Nb5B6 (Cmmm), with the a axis shorter than b / LAK (remark: not checked against measurements) / specific Sharvin conductance, (111) plane 0.584 ×10¹⁵ S/m² / direction-averaged specific Sharvin conductance 0.594 ×10¹⁵ S/m²
LuAlSi (Cmcm) / LAK (remark: not checked against measurements) / specific Sharvin conductance, (001) plane 0.371 ×10¹⁵ S/m² / specific Sharvin conductance, (100) plane 0.531 ×10¹⁵ S/m² / specific Sharvin conductance, (010) plane 0.288 ×10¹⁵ S/m² / specific Sharvin conductance, (110) plane 0.504 ×10¹⁵ S/m² / specific Sharvin conductance, (101) plane 0.474 ×10¹⁵ S/m² / specific Sharvin conductance, (011) plane 0.363 ×10¹⁵ S/m²
TiRuP (P-62m) / HSE (remark: not checked against measurements; the lattice has imaginary phonons at 295 K in one or more functionals) / specific Sharvin conductance, (0001) plane 0.454 ×10¹⁵ S/m² / specific Sharvin conductance, (10-10) plane 0.293 ×10¹⁵ S/m² / specific Sharvin conductance, (11-20) plane 0.286 ×10¹⁵ S/m² / specific Sharvin conductance, (10-11) plane 0.429 ×10¹⁵ S/m² / direction-averaged specific Sharvin conductance 0.368 ×10¹⁵ S/m²
CaNiIn4 (Cmcm) / HSE (remark: not checked against measurements) / specific Sharvin conductance, (001) plane 0.453 ×10¹⁵ S/m² / specific Sharvin conductance, (100) plane 0.555 ×10¹⁵ S/m² / specific Sharvin conductance, (010) plane 0.383 ×10¹⁵ S/m² / specific Sharvin conductance, (110) plane 0.549 ×10¹⁵ S/m² / specific Sharvin conductance, (101) plane 0.530 ×10¹⁵ S/m² / specific Sharvin conductance, (011) plane 0.456 ×10¹⁵ S/m²
monoclinic cobalt monogermanide (C2/m) / TASK (remark: not checked against measurements) / specific Sharvin conductance, (001) plane 0.433 ×10¹⁵ S/m² / specific Sharvin conductance, (100) plane 0.344 ×10¹⁵ S/m² / specific Sharvin conductance, (010) plane 0.945 ×10¹⁵ S/m² / specific Sharvin conductance, (110) plane 0.906 ×10¹⁵ S/m² / specific Sharvin conductance, (101) plane 0.419 ×10¹⁵ S/m² / specific Sharvin conductance, (011) plane 0.834 ×10¹⁵ S/m²
Ca2Pt2Cd (Immm) / GGA-PBEsol (remark: not checked against measurements) / specific Sharvin conductance, (001) plane 0.374 ×10¹⁵ S/m² / specific Sharvin conductance, (100) plane 0.586 ×10¹⁵ S/m² / specific Sharvin conductance, (010) plane 0.543 ×10¹⁵ S/m² / specific Sharvin conductance, (110) plane 0.585 ×10¹⁵ S/m² / specific Sharvin conductance, (101) plane 0.581 ×10¹⁵ S/m² / specific Sharvin conductance, (011) plane 0.510 ×10¹⁵ S/m²
LuPdGe (Imm2), r2SCAN structure, axes a < c < b / r2SCAN with spin–orbit coupling / specific Sharvin conductance, (001) plane 0.217 ×10¹⁵ S/m² / specific Sharvin conductance, (100) plane 0.412 ×10¹⁵ S/m² / specific Sharvin conductance, (010) plane 0.206 ×10¹⁵ S/m² / specific Sharvin conductance, (110) plane 0.407 ×10¹⁵ S/m² / specific Sharvin conductance, (101) plane 0.375 ×10¹⁵ S/m² / specific Sharvin conductance, (011) plane 0.216 ×10¹⁵ S/m²
La3Rh4Ge4 (Immm), r2SCAN-optimized geometry with lattice parameters a < b < c / HSE / specific Sharvin conductance, (001) plane 0.183 ×10¹⁵ S/m² / specific Sharvin conductance, (100) plane 0.373 ×10¹⁵ S/m² / specific Sharvin conductance, (010) plane 0.337 ×10¹⁵ S/m² / specific Sharvin conductance, (110) plane 0.352 ×10¹⁵ S/m² / specific Sharvin conductance, (101) plane 0.372 ×10¹⁵ S/m² / specific Sharvin conductance, (011) plane 0.335 ×10¹⁵ S/m²